Computed values

Crystal & Case & Theory & Remark & Infrared intensity I$_⊥$ (per cell, field perpendicular to the surface plane) [km/mol] \\
\hline
NH$_2$/H-terminated Si(100)-(2×1) (one of each per dimer, all NH$_2$ on the same side of the dimer row) & band of the antisymmetric N-H stretch of NH2 bonded to Si (4 modes per cell), supercell cross-section 1.2 nm² & r²SCAN+rVV10 & not checked against measurements; this method's intensities are noisy on Si and Ge, and weak ones by twofold or more & 9.5 \\
a-SiO$_2$ (4.1 OH/nm²) & band of the antisymmetric Si-O stretch of O bonded to two Si (the higher in wavenumber of 2 such; one mode per cell) at the reacting site after the step O-H* + O-SiCl3* → (O)2SiCl2* + HCl (earlier: SiCl4 binds at O-H and loses Cl as HCl), supercell cross-section 1.5 nm² & DFT (PBEsol) & not checked against measurements; one small patch, and a learned potential made the glass; the product may have lower forms & 260 \\